Calculated properties

rev-vdW-DF2//r²SCAN+rVV10 predicts that the reaction [C8H10O2Si]H* + RuO4 → [C8H10O2Si]ORuO2(OH)* at a full inhibitor layer of trimethoxy(phenyl)silane (bound by SiPh(OMe)3 + H* → SiC8H11O2* + CH4O; 2.1 per nm²), less one molecule per cell, on amorphous SiO$_{2}$ with 4.1×10¹⁴ OH/cm² (supercell area of 1.45 nm²) (remark: not checked against measurements; a lower path may exist; one patch of a glass that a learned potential made; the reference layer relaxed to a lower form; the slab has a lower form) has an apparent barrier (transition state vs. separated reactants) of 0.58 eV and an activation energy E$_{a}$ referenced to the adsorbed state of 1.05 eV.